Formula, Space group, Functional, YSc2InC–YSc2GaC mixing energy (P4/mmm endmembers as reference) [meV/atom]
GaInSc4Y2C2, "I4/mmm, #139", optB86b-vdW, 3.075